Calculated properties

gas-phase reaction Al(iPr-amd)(CH3)2 → Al(CH3CH(CH2)NC(CH3)NCH(CH3)CH3)(CH3) + CH4, iPr-amd: N,N'-diisopropylacetamidinate by r2SCAN-D4//PBE0-D3(BJ) (remark: not checked against measurements) → reaction enthalpy at 298 K 133.4 kJ/mol